Simulation summary

Formula	Symmetry	Case	Method	Remark	Result
bixbyite indium oxide	Ia-3	interstitial W atom	HSE06 hybrid DFT	this charge state isn't settled	nearest-neighbour distance d_NN of W (neighbour: O), charge +6 1.86 Å; nearest-neighbour distance d_NN of W (neighbour: O), charge +5 1.90 Å; nearest-neighbour distance d_NN of W (neighbour: O), charge +4 1.85 Å; nearest-neighbour distance d_NN of W (neighbour: O), charge +3 1.95 Å
cuprite cuprous oxide	-	W replacing Cu	HSE06 hybrid DFT	-	nearest-neighbour distance d_NN of W (neighbour: O), charge +2 1.88 Å; W off-site displacement, q = +2 0.23 Å; nearest-neighbour distance d_NN of W (neighbour: O), charge +1 1.72 Å; W off-site displacement, q = +1 0.33 Å; nearest-neighbour distance d_NN of W (neighbour: O), charge 0 1.73 Å; W off-site displacement, q = 0 0.48 Å
C-type scandium oxide	-	W replacing Sc, site 8a, first coordination shell 6 × O, average site–O distance 2.12 Å	DD-RSH-CAM	-	nearest-neighbour distance d_NN of W (neighbour: O), charge +3 1.91 Å; W off-site displacement, q = +3 0.00 Å; nearest-neighbour distance d_NN of W (neighbour: O), charge +2 1.97 Å; W off-site displacement, q = +2 0.00 Å; nearest-neighbour distance d_NN of W (neighbour: O), charge +1 2.02 Å; W off-site displacement, q = +1 0.00 Å
ferroelectric LiTaO3	R3c	interstitial W	DD-RSH-CAM	-	nearest-neighbour distance d_NN of W (neighbour: O), charge +1 2.11 Å; nearest-neighbour distance d_NN of W (neighbour: O), charge 0 2.13 Å